First-principles data

tetragonal SnIrBaGe [#129] by LDA => density of states within about 0.4 eV of the Fermi level 0.424 states/eV per atom
trigonal RuMo7N8 [#156], neutral Mo monovacancy (site 1 of 3), 32-atom cell by r2SCAN => density of states within about 0.4 eV of the Fermi level 0.367 states/eV per atom
monoclinic Al8Mo2Ti [#8] by sX-LDA => density of states within about 0.4 eV of the Fermi level 0.360 states/eV per atom
PdW15 [R-3m], close pair by PBEsol => density of states within about 0.4 eV of the Fermi level 0.545 states/eV per atom
orthorhombic Ga2AgPtSr [#67], Au at the Ag position, 1 in 6 by HSE06 => density of states within about 0.4 eV of the Fermi level 0.451 states/eV per atom
tetragonal Cu2YSb2S2O4 [#139], P at the S position, 1 in 8 by rVV10 => density of states within about 0.4 eV of the Fermi level 0.323 states/eV per atom
Sr2Pt2AlGa3Si2 [C2] by LDA => density of states within about 0.4 eV of the Fermi level 0.394 states/eV per atom
hexagonal Zn2Ag3Sc [#194] by PBEsol => density of states within about 0.4 eV of the Fermi level 0.496 states/eV per atom
SiSn [Cm], Ga substituting for Sn (next to 4 Si), 25% Ga by LDA => density of states within about 0.4 eV of the Fermi level 0.239 states/eV per atom
Nb8Rh [I4/mmm] by PBEsol => density of states within about 0.4 eV of the Fermi level 0.886 states/eV per atom
L12 TiIr3 [Pm-3m], Pt substituting for Ti, 1 in 8 by LDA => density of states within about 0.4 eV of the Fermi level 0.765 states/eV per atom
tetragonal CoRh2Hf3 [#123], Ir at the Rh position, 12.5% Ir by MS-B86bl => density of states within about 0.4 eV of the Fermi level 0.726 states/eV per atom, spin polarisation near the Fermi level 6.47 %, largest spin moment on one atom 1.462 μB
orthorhombic MoScB2 [#38], neutral B monovacancy (8-fold site), 28-atom cell by HSE12+SOC => density of states within about 0.4 eV of the Fermi level 0.295 states/eV per atom
TiRuIrSn [I-4m2], Al substituting for Sn, 1 in 8 by vdW-DF2 => density of states within about 0.4 eV of the Fermi level 0.396 states/eV per atom
tetragonal Ni7Cr [#123], neutral Ni monovacancy (site 3 of 3), 32-atom cell by PBEsol => density of states within about 0.4 eV of the Fermi level 1.582 states/eV per atom, largest spin moment on one atom 1.095 μB
Pd9Sn2Bi [P4/mmm], neutral Sn-on-Pd antisite (site 3 of 4), 24-atom cell by HSE06 => density of states within about 0.4 eV of the Fermi level 0.435 states/eV per atom
niobium gallium carbide MAX phase, Au at the Nb position, 25% Au by optB88-vdW => density of states within about 0.4 eV of the Fermi level 0.460 states/eV per atom
tetragonal Mg5Sr2Si3 [#99], neutral H interstitial defect, 30-atom cell by HSE12 => density of states within about 0.4 eV of the Fermi level 0.159 states/eV per atom
trigonal Nb5Ta2TiC4 [#156], Sc at the Ti position, 1 in 4 by r2SCAN+rVV10 => density of states within about 0.4 eV of the Fermi level 0.488 states/eV per atom
hexagonal GaPdLa [#187] by r2SCAN+SOC => density of states within about 0.4 eV of the Fermi level 0.708 states/eV per atom
tetragonal Ni14FeSi [#123], neutral H interstitial defect, 32-atom cell by PBEsol => density of states within about 0.4 eV of the Fermi level 1.254 states/eV per atom, spin polarisation near the Fermi level -41.90 %, net spin moment of the cell 17.09 μB, largest spin moment on one atom 2.718 μB
rhombohedral Ga2Cu9Sc [#166] by PBEsol => density of states within about 0.4 eV of the Fermi level 0.478 states/eV per atom
Sc5SiSeS3 [Cm] by HSE06 => density of states within about 0.4 eV of the Fermi level 0.348 states/eV per atom, energy of mixing from Sc5SiSe4 and Sc5SiS4 in the I4/m structure 7.946 meV/atom
trigonal Al3Ni2IrY3 [#157] by OFR2 => density of states within about 0.4 eV of the Fermi level 0.767 states/eV per atom
cubic VHf3C4 [#221] by PBEsol => density of states within about 0.4 eV of the Fermi level 0.353 states/eV per atom
tetragonal AlCuNi2 [#119], Au at the Ni position (site 1 of 2), 1 in 16 by r2SCAN => density of states within about 0.4 eV of the Fermi level 0.631 states/eV per atom
Cu3Au-type Cu3Pd, Bi at the Cu position, 1 in 24 by r2SCAN => density of states within about 0.4 eV of the Fermi level 0.276 states/eV per atom
tetragonal Zr2AsN [#123] by r2SCAN => density of states within about 0.4 eV of the Fermi level 0.445 states/eV per atom, highest zone-centre vibration of the computed cell 352.4 cm⁻¹
trigonal In3CuCo [#156] by HSE06 => density of states within about 0.4 eV of the Fermi level 0.310 states/eV per atom
tetragonal Sn4SbAs2 [#121], In at the Sb position, 1 in 5 by r2SCAN+SOC => density of states within about 0.4 eV of the Fermi level 0.287 states/eV per atom
tetragonal Sc4Mg5Ca [#123], neutral Mg monovacancy (site 2 of 3), 40-atom cell by r2SCAN => density of states within about 0.4 eV of the Fermi level 1.001 states/eV per atom
tetragonal Pt3Sc2Ca [#123], Ni at the Pt position (14-fold site), 1 in 12 by PBEsol => density of states within about 0.4 eV of the Fermi level 0.511 states/eV per atom